First-principles data

[GGA-PBEsol] Sb2TiAlO6 (#25), lattice parameters set to Sb2TiFeO6 values: average DOS within approximately ±0.2 eV of the Fermi level = 0.212 states/eV per atom, spin polarization around the Fermi energy = 65.10 %, largest atomic spin magnetic moment = 0.546 Bohr magnetons
[GGA-PBEsol] BaAg2As2 (I4/mmm), +3% uniaxial strain along [100]: average DOS within approximately ±0.2 eV of the Fermi level = 0.389 states/eV per atom, E(ε) − E(0) = 4.526 meV/atom, uniaxial normal stress (compression negative) = 2.155 GPa
[DFT-LDA] CdSnS3 (#155), shear strain of +1.5% between the [0001] and [11-20] directions (remark: doubtful: the k-mesh, or the interpolation on it, may be too coarse): average DOS within approximately ±0.2 eV of the Fermi level = 0.025 states/eV per atom
[GGA-PBEsol] C40 TaSi2 (#181), uniaxial strain ε = +3% along [1-100]: average DOS within approximately ±0.2 eV of the Fermi level = 0.353 states/eV per atom, E(ε) − E(0) = 13.35 meV/atom, uniaxial normal stress (compression negative) = 9.560 GPa